Computed values

Within hybrid DFT (HSE06), Na2ThP2 (P-3m1) is found to have a stiffness matrix element C33 of 65.05 GPa, a stiffness matrix element C44 of 31.80 GPa, a Poisson's ratio (Voigt–Reuss–Hill average) of 0.230, a longitudinal sound velocity v_l (polycrystalline) of 4.550 km/s, a polycrystalline transverse sound velocity of 2.693 km/s and a Debye temperature (elastic) of 306.1 K.
Cs4Au2SbP (Amm2) was studied in TM, where its cell volume per atom equals 37 A^3/atom.